{"compound": "hexagonal gadolinium(III) oxide", "system": "uniaxial strain ∥ [1-100]: -4.5%", "method": "SevenNet-0 (machine-learned potential)", "lowest optical phonon at the zone centre (negative if imaginary) [cm⁻¹]": 91.80}
{"compound": "WTaS4", "system": "ultrathin sheet, uniaxial strain of -0.75% in the sheet plane, transverse to the shortest primitive vector", "method": "MACE-MPA-0 (machine-learned potential)", "energy relative to the unstrained cell [meV/atom]": 0.585, "uniaxial stress, positive in tension [N/m]": -0.804}
{"compound": "Hf2Au", "space_group": "I4/mmm", "system": "+1.5% biaxial strain in the (001) plane", "method": "GGA-PBEsol", "calculated band gap [eV]": 0.00}
{"compound": "indium monotelluride", "space_group": "No. 194", "system": "uniaxial strain ∥ [11-20]: +1.6%", "method": "PBE+D3(BJ)", "lowest optical phonon at the zone centre (negative if imaginary) [cm⁻¹]": 16.48}
{"compound": "SrAl2HfO6", "space_group": "Imm2", "method": "GGA-PBE", "lattice constant a [Å]": 5.377, "lattice constant b [Å]": 7.509, "lattice constant c [Å]": 5.250, "density [g/cm³]": 6.519, "mean distance to the nearest neighbour [Å]": 1.971}
{"compound": "Fe4ScLuO8", "space_group": "No. 12", "method": "GGA-PBE", "remark": "not the ground state", "magnetic moment [μB per atom]": 1.29}
{"compound": "ordered W0.75Mo0.25S0.5Se1.5", "space_group": "No. 156", "system": "uniaxially strained by -3% along [1-100], zero transverse strain", "method": "LDA", "calculated smallest direct gap [eV]": 1.215}
{"compound": "ordered MoS1.5Se0.25Te0.25", "space_group": "No. 6", "system": "+0.75% shear deformation between [010] and [001]", "method": "HSE06@PBE", "calculated band gap [eV]": 1.01}